RuAl(110) (clean surface), surface Ru atom (bonded to 6 Al and 4 Ru, and to N of the adsorbate; 0.2 Å above the adsorbate-free surface's top heavy atom; one of 2 alike) beside intact adsorbed Zr(NMe2)4, adsorption density 1.00 nm⁻² | PBEsol ΔSCF on r2SCAN+rVV10 geometries (remark: its lab check passed, but had no case like this) | core-level Ru 3d5/2 binding-energy shift (relative to the substrate's own line): 0.30 eV